Simulation summary

Calculations on Zn2PN3 in P63mc with hybrid DFT (HSE06) yield a theoretical smallest direct gap of 3.63 eV.